crystal & space group & theory & result \\
\hline
Hf$_5$FeZn$_4$ & P4/mmm, tetragonal & r2SCAN & plasma energy ħω_p 2.66 eV; √⟨v_F²⟩ 3.49 ×10⁵ m/s; resistivity–mean free path product (ρλ) 26.8 ×10⁻¹⁶ Ω m²; lowest free-carrier plasma energy 1.61 eV; highest plasma frequency ω$_p$ in any direction 3.05 eV; electrical resistivity times electron mean free path (ρ·λ) for transport along the best axis 21.4 ×10⁻¹⁶ Ω m² \\
Sr$_2$ScGeS$_5$ & Cmc2$_1$, orthorhombic & r2SCAN & plasma energy ħω_p 2.20 eV; √⟨v_F²⟩ 8.58 ×10⁵ m/s; resistivity–mean free path product (ρλ) 94.8 ×10⁻¹⁶ Ω m²; lowest free-carrier plasma energy 0.10 eV; highest plasma frequency ω$_p$ in any direction 3.80 eV; electrical resistivity times electron mean free path (ρ·λ) for transport along the best axis 32.3 ×10⁻¹⁶ Ω m² \\
Ag$_2$Au$_5$Ga & Pbam, orthorhombic & r2SCAN & plasma energy ħω_p 6.36 eV; √⟨v_F²⟩ 10.1 ×10⁵ m/s; resistivity–mean free path product (ρλ) 13.0 ×10⁻¹⁶ Ω m²; lowest free-carrier plasma energy 5.52 eV; highest plasma frequency ω$_p$ in any direction 7.33 eV; electrical resistivity times electron mean free path (ρ·λ) for transport along the best axis 10.4 ×10⁻¹⁶ Ω m² \\
NbIrZn & Cmcm & r2SCAN & plasma energy ħω_p 4.31 eV; √⟨v_F²⟩ 4.90 ×10⁵ m/s; resistivity–mean free path product (ρλ) 13.7 ×10⁻¹⁶ Ω m²; lowest free-carrier plasma energy 3.97 eV; highest plasma frequency ω$_p$ in any direction 4.49 eV; electrical resistivity times electron mean free path (ρ·λ) for transport along the best axis 12.0 ×10⁻¹⁶ Ω m² \\
MoZn$_5$ & Cmmm, orthorhombic & r2SCAN & plasma energy ħω_p 4.08 eV; √⟨v_F²⟩ 4.98 ×10⁵ m/s; resistivity–mean free path product (ρλ) 17.2 ×10⁻¹⁶ Ω m²; lowest free-carrier plasma energy 3.46 eV; highest plasma frequency ω$_p$ in any direction 4.75 eV; electrical resistivity times electron mean free path (ρ·λ) for transport along the best axis 12.1 ×10⁻¹⁶ Ω m² \\
Ti$_4$GaC$_3$ MAX phase & - & r2SCAN & plasma energy ħω_p 3.13 eV; √⟨v_F²⟩ 4.58 ×10⁵ m/s; resistivity–mean free path product (ρλ) 23.3 ×10⁻¹⁶ Ω m²; lowest free-carrier plasma energy 1.64 eV; highest plasma frequency ω$_p$ in any direction 3.66 eV; electrical resistivity times electron mean free path (ρ·λ) for transport along the best axis 17.2 ×10⁻¹⁶ Ω m² \\
PrIr2Ge2 & P4/nmm & r2SCAN & plasma energy ħω_p 3.95 eV; √⟨v_F²⟩ 4.66 ×10⁵ m/s; resistivity–mean free path product (ρλ) 16.0 ×10⁻¹⁶ Ω m²; lowest free-carrier plasma energy 2.11 eV; highest plasma frequency ω$_p$ in any direction 4.60 eV; electrical resistivity times electron mean free path (ρ·λ) for transport along the best axis 12.2 ×10⁻¹⁶ Ω m² \\
Sc3HfIr12 & P4/mmm & r2SCAN & plasma energy ħω_p 5.54 eV; √⟨v_F²⟩ 4.05 ×10⁵ m/s; resistivity–mean free path product (ρλ) 7.46 ×10⁻¹⁶ Ω m²; lowest free-carrier plasma energy 5.00 eV; highest plasma frequency ω$_p$ in any direction 5.79 eV; electrical resistivity times electron mean free path (ρ·λ) for transport along the best axis 6.82 ×10⁻¹⁶ Ω m² \\
Li$_2$PaCoH$_8$ & P2/m, monoclinic & r2SCAN & plasma energy ħω_p 1.57 eV; √⟨v_F²⟩ 2.00 ×10⁵ m/s; resistivity–mean free path product (ρλ) 46.2 ×10⁻¹⁶ Ω m²; lowest free-carrier plasma energy 1.15 eV; highest plasma frequency ω$_p$ in any direction 2.16 eV; electrical resistivity times electron mean free path (ρ·λ) for transport along the best axis 28.6 ×10⁻¹⁶ Ω m² \\
HfNi2Cu & Pmmn & r2SCAN & plasma energy ħω_p 4.47 eV; √⟨v_F²⟩ 4.57 ×10⁵ m/s; resistivity–mean free path product (ρλ) 12.1 ×10⁻¹⁶ Ω m²; lowest free-carrier plasma energy 3.33 eV; highest plasma frequency ω$_p$ in any direction 5.18 eV; electrical resistivity times electron mean free path (ρ·λ) for transport along the best axis 9.30 ×10⁻¹⁶ Ω m² \\
Co$_2$VSe$_4$ & C2/m, monoclinic & r2SCAN & plasma energy ħω_p 2.22 eV; √⟨v_F²⟩ 3.03 ×10⁵ m/s; resistivity–mean free path product (ρλ) 33.9 ×10⁻¹⁶ Ω m²; lowest free-carrier plasma energy 1.49 eV; highest plasma frequency ω$_p$ in any direction 2.63 eV; electrical resistivity times electron mean free path (ρ·λ) for transport along the best axis 25.0 ×10⁻¹⁶ Ω m² \\
Ti$_2$ZnGa & Fm$\bar{3}$m, cubic & r2SCAN & plasma energy ħω_p 3.25 eV; √⟨v_F²⟩ 3.28 ×10⁵ m/s; resistivity–mean free path product (ρλ) 16.0 ×10⁻¹⁶ Ω m²; charge-current spin polarization P$_j$ 67 % \\
La$_5$In$_2$Ga & Pbam, orthorhombic & r2SCAN & plasma energy ħω_p 1.85 eV; √⟨v_F²⟩ 2.52 ×10⁵ m/s; resistivity–mean free path product (ρλ) 38.7 ×10⁻¹⁶ Ω m²; lowest free-carrier plasma energy 1.47 eV; highest plasma frequency ω$_p$ in any direction 2.25 eV; electrical resistivity times electron mean free path (ρ·λ) for transport along the best axis 27.6 ×10⁻¹⁶ Ω m² \\
La$_8$As$_3$Se$_4$S & R$\bar{3}$m, rhombohedral & r2SCAN+rVV10 & plasma energy ħω_p 3.85 eV; √⟨v_F²⟩ 6.13 ×10⁵ m/s; resistivity–mean free path product (ρλ) 21.2 ×10⁻¹⁶ Ω m²; lowest free-carrier plasma energy 3.60 eV; highest plasma frequency ω$_p$ in any direction 3.97 eV; electrical resistivity times electron mean free path (ρ·λ) for transport along the best axis 20.2 ×10⁻¹⁶ Ω m² \\
Au$_2$NbVS$_4$ & P$\bar{6}$m2, hexagonal & r2SCAN & plasma energy ħω_p 0.40 eV; √⟨v_F²⟩ 1.85 ×10⁵ m/s; resistivity–mean free path product (ρλ) 623 ×10⁻¹⁶ Ω m²; lowest free-carrier plasma energy 0.39 eV; highest plasma frequency ω$_p$ in any direction 0.42 eV; electrical resistivity times electron mean free path (ρ·λ) for transport along the best axis 614 ×10⁻¹⁶ Ω m² \\
BaIr$_6$In$_{12}$ & R$\bar{3}$m, rhombohedral & r2SCAN & plasma energy ħω_p 3.25 eV; √⟨v_F²⟩ 5.22 ×10⁵ m/s; resistivity–mean free path product (ρλ) 26.0 ×10⁻¹⁶ Ω m²; lowest free-carrier plasma energy 3.02 eV; highest plasma frequency ω$_p$ in any direction 3.36 eV; electrical resistivity times electron mean free path (ρ·λ) for transport along the best axis 24.7 ×10⁻¹⁶ Ω m² \\